## Ti6PdIn [Pm-3], (110) surface
r2SCAN meta-GGA results
work function: 3.31 eV